Computed values

[r2SCAN] Ba6RhPdAu2 (R3): resistivity × MFP, worst axis = 41.6 ×10⁻¹⁶ Ω m²